- bare TiN(100), surface Ti atom (bonded to 5 N, and to C of the adsorbate; 0.1 Å below the adsorbate-free surface's top heavy atom) beside intact adsorbed AlMe2Cl, coverage 0.86 per nm²: r2SCAN ΔSCF on r2SCAN+rVV10 geometries (remark: its lab check passed, but had no case like this) XPS chemical shift of Ti 2p3/2 from the substrate component 0.05 eV, Ti 2p3/2 XPS shift due to initial-state effects, measured from the substrate's own peak 0.14 eV, final-state term of ΔEB(Ti 2p3/2) relative to the substrate peak -0.09 eV
- clean (001)-oriented C54 TiSi2 surface, surface Ti atom (bonded to 2 H and 8 Si, and to C of the adsorbate; level with the adsorbate-free surface's top heavy atom) beside intact adsorbed Pt(MeCp)Me3, surface coverage 0.64 nm⁻²: r2SCAN ΔSCF on r2SCAN+rVV10 geometries (remark: its lab check passed, but had no case like this; the thin slab distorts; the surface is metastable, as it has a lower form; partly dissociated, with a bond stretched by over 18%; at best metastable, as a reacted form is lower) XPS chemical shift of Ti 2p3/2 from the substrate component 0.67 eV, Ti 2p3/2 XPS shift due to initial-state effects, measured from the substrate's own peak 1.02 eV, final-state term of ΔEB(Ti 2p3/2) relative to the substrate peak -0.35 eV
- hydroxylated anatase TiO2 (001) facet with 4.7 singly coordinated OH groups per nm², surface Ti atom (bonded to 5 O, and to O of the adsorbate; 1.6 Å below the adsorbate-free surface's top heavy atom) beside intact adsorbed iPrOH, surface coverage 0.78 nm⁻²: r2SCAN ΔSCF on r2SCAN+rVV10 geometries (remark: the real surface's full reconstruction is left out; less sure for a transition metal in a compound) XPS chemical shift of Ti 2p3/2 from the substrate component 0.01 eV, Ti 2p3/2 XPS shift due to initial-state effects, measured from the substrate's own peak -0.16 eV, final-state term of ΔEB(Ti 2p3/2) relative to the substrate peak 0.17 eV
- Mo(110), with half a layer of O in threefold hollows (2×1), Ti atom (in Cl2Ti; bonded to 2 Cl, and to 2 O and Mo of the surface) of reacted TiCl4 (split into Cl2Ti (on Mo and O) and 2 × Cl (on Mo)), coverage 0.89 per nm²: r2SCAN ΔSCF on r2SCAN+rVV10 geometries (remark: not checked against measurements; other products may be lower; less sure for a transition metal in a compound) Ti 2p3/2 binding energy shift relative to Ti bonded to 4 Cl in gas-phase TiCl4, with the work function of the adsorbate-free surface added -4.28 eV, initial-state component of the Ti 2p3/2 XPS chemical shift with respect to Ti coordinated by 4 Cl in gaseous TiCl4, after addition of the adsorbate-free substrate's work function -0.86 eV, final-state (FS) term of the Ti 2p3/2 CLS (ref. Ti bound to 4 Cl in TiCl4 gas, adsorbate-free surface WF added) -3.42 eV